Computed values

Formula, Space group, System, Theory, Remark, Substitution energy E_sub [eV]
Na2PdH4, I4/mmm, "Fe substituting for Pd, 1 in 4", MS0, doubtful: it includes the strain energy of another functional's geometry, 2.43
lithium strontium tantalum oxide (Li3SrTa4O12), Im-3, "Au-for-Li substitution, 1-in-6 replacement", r²SCAN, -, 5.41
hexagonal Ga2S3, P61, "Sb-for-Ga substitution (site 1 of 2), 1-in-12 replacement", rSCAN, doubtful: it includes the strain energy of another functional's geometry, 2.23
Rh, Fm-3m, "Sc on a lattice site, 1-in-27 replacement", GGA-PBEsol, -, -2.01
magnesium gallium telluride (MgGa2Te4), I-4, "Ca-for-Mg substitution, 1-in-5 replacement", HSE, -, -0.84
4H-NbSe2, P-6m2, "N substituting for Se (site 3 of 4), 1 in 24", rev-vdW-DF2, -, 0.83
calcium manganese indium selenide (CaMnIn4Se8), R3m, "As-for-Se substitution (next to 4 In), 1-in-16 replacement", DFT-LDA, doubtful: it includes the strain energy of another functional's geometry, 0.95
α-Ta2C, P-3m1, "Rh-for-Ta substitution, 1-in-18 replacement", optPBE-vdW, -, 1.73
6R-TaS2, R3m, "Ge-for-S substitution (site 3 of 4), 1-in-16 replacement", r2SCAN+D3(BJ), -, 3.73
Hf3Zr3CN5, Pmm2, "O-for-N substitution (site 3 of 5), 1-in-10 replacement", r2SCAN+rVV10, -, -1.48
barium lanthanum titanium oxide (BaLaTi2O6), P4/mmm, "Hf-for-Ba substitution, 1-in-4 replacement", MACE-MPA-0 (machine-learned potential), -, 4.07
HfGeO4, I41/a, "Cu-for-Hf substitution, 1-in-8 replacement", HSE, doubtful: it includes the strain energy of another functional's geometry, 14.39
ordered In0.5Ga0.5N, Pm, "Sc-for-In substitution (site 2 of 3), 1-in-6 replacement", vdW-DF3-opt2, -, -3.44
In4Ga4SSe7, Cm, "Cd substituting for Ga (site 1 of 4), 1 in 8", HSE06+D3(BJ), -, 1.11
thallium cobalt fluoride (TlCoF6), R-3, "Zn-for-Co substitution, 1-in-4 replacement", GGA-PBEsol, -, -0.87
Mg3Y3AgCuZn, P3, "Sn-for-Zn substitution, 1-in-6 replacement", r²SCAN, -, -1.20
Cs3IrO4, I4/mmm, "N substituting for O, 1 in 16", HSE, doubtful, 3.23
ZrSi2, C2/c, "Ni substituting for Si (next to 2 Si and 6 Zr), 1 in 20", MACE-MPA-0 (machine-learned potential), -, 0.30
ordered BeSe0.5Te0.5, I-42d, "Bi-for-Te substitution, 1-in-16 replacement", DFT-LDA, doubtful: it includes the strain energy of another functional's geometry, 2.63
Ga3AlAs2Sb2, Pm, "Pb-for-Ga substitution (site 3 of 3), 1-in-12 replacement", r2SCAN+SOC, doubtful: it includes the strain energy of another functional's geometry, 1.68
Cu2ZnO4, R3m, "Au substituting for Zn (6-fold site), 1 in 4", r2SCAN+SOC, -, 3.54
Cd3ZnSSe3, Pm, "In-for-Cd substitution (site 1 of 3), 1-in-12 replacement", MACE-MPA-0+D3(BJ) (machine-learned potential), -, 0.38
In2Al5P3As4, R3m, "Sb-for-As substitution (site 3 of 4), 1-in-12 replacement", PET-OMat-S (machine-learned potential), -, 0.72
MgYAu2 intermetallic, Fm-3m, "In-for-Au substitution, 1-in-16 replacement", OFR2, doubtful: it includes the strain energy of another functional's geometry, 0.73
tantalum vanadium germanide (Ta3V7Ge6), P-62m, "C-for-Ge substitution (next to 2 Ge, 2 Ta and 7 V), 1-in-12 replacement", HSE, -, 1.71
CoSn2 intermetallic, I4/mcm, "Ru-for-Co substitution, 1-in-8 replacement", r2SCAN+rVV10, -, -0.67
Ti3TaAl2N2, P3m1, "O substituting for N (next to 3 Ta and 3 Ti), 1 in 8", HSE, -, -0.42
1T-PtSe2, -, "Ru-for-Pt substitution, 1-in-9 replacement", rVV10, -, 0.51
Fe3PtPdNi3 intermetallic, P4mm, "Cu-for-Pd substitution, 1-in-4 replacement", HSE, doubtful: it includes the strain energy of another functional's geometry, 0.88
cadmium mercury zinc selenide (CdHg3ZnSe5), Imm2, "As-for-Se substitution (site 4 of 5), 1-in-15 replacement", r²SCAN, -, 1.70
ZrPt3Al2 intermetallic, P63/mmc, "Ni-for-Al substitution, 1-in-12 replacement", optPBE-vdW, doubtful, 1.35
TiPd2 intermetallic, I4/mmm, "Cu-for-Ti substitution, 1-in-9 replacement", GGA-PBEsol, -, 1.67